{"compound": "hafnium zirconium carbide HfZr₄C₄", "space_group": "#12", "method": "r2SCAN", "crystal density [g cm⁻³]": 7.55, "decomposition energy ΔEd (compound minus competing phases) [meV/atom]": 6, "cohesive energy [eV/atom]": 7.59, "electronic density of states at the Fermi level N(EF) [per eV per atom]": 0.25}
{"compound": "chalcopyrite CuGaTe2", "space_group": "I-42d", "method": "AFQMC on cohesion (against r2SCAN+rVV10)", "AFQMC correction to the cohesive energy [eV/atom]": -0.15}
{"compound": "calcium ruthenium iridium oxide Ca₂RuIrO₆", "space_group": "#14", "method": "r2SCAN", "volume [Å³/atom]": 11.4}
{"compound": "barium copper oxide Ba₁₀Cu₅O₁₇", "space_group": "#71", "system": "(001) face", "method": "r2SCAN", "surface energy per unit area [J m-2]": 0.43}
{"compound": "strontium bismuth oxide SrBi₂O₄", "space_group": "#12", "method": "r2SCAN", "net magnetization [μB/atom]": 0.00}
{"compound": "rock-salt SrS", "space_group": "Fm-3m", "method": "diffusion Monte Carlo on cohesion (with LDA's fixed nodes)", "diffusion Monte Carlo cohesive energy [eV/atom]": 4.75, "expt.": "cohesive energy 213.7 kcal/mol (rock salt)"}
{"compound": "SrH₄P₂O₆", "space_group": "#2", "system": "(101) face", "method": "r2SCAN+rVV10", "surface energy per unit area [J m-2]": 0.36}
{"compound": "KLiBaZnF₆", "space_group": "#216", "method": "the RPA on formation and cohesion (on r2SCAN's orbitals)", "formation energy in the random phase approximation [eV/atom]": -3.282}